{"compound": "low-density amorphous InGaZnO4 (4.75 g/cm³)", "system": "O atom (bonded to 1 In and 2 Ga at 1.86 to 2.23 Å), pristine structure from quench run 3", "method": "r2SCAN", "remark": "such values missed their lab check; a learned potential made the glass", "¹⁷O QCC (C_Q) [MHz]": 5.74, "quadrupolar asymmetry": 0.21}